Simulation summary

Q: What does r2SCAN give for W23Si44Bi8As2 (space group Pmmm)?
A: The magnetic moment per atom is 0.00 Bohr magnetons per atom.

Q: What does r2SCAN give for Co2O6Te (space group P42/mnm)?
A: The magnetic moment per atom is 0.00 Bohr magnetons per atom.

Q: What does PBEsol give for MoNb2Se (space group P4/nmm)?
A: The magnetic moment per atom is 0.00 Bohr magnetons per atom.

Q: What does LDA give for Al2B (space group P-3m1)?
A: The magnetic moment per atom is 0.00 Bohr magnetons per atom.

Task: estimate the PBEsol result for Ag11Pd2Zn7 (space group P4/mmm).
Answer: magnetic moment per atom 0.00 Bohr magnetons per atom

Q: What does r2SCAN+U give for Ti5Ge3O16 (space group P-4m2)?
A: The magnetic moment per atom is 0.00 Bohr magnetons per atom.

Task: estimate the r2SCAN result for GeLi3MgP3 (space group Cc).
Answer: magnetic moment per atom 0.00 Bohr magnetons per atom

Task: estimate the r2SCAN result for Mg3Cd5SbN (space group P3m1).
Answer: magnetic moment per atom 0.00 Bohr magnetons per atom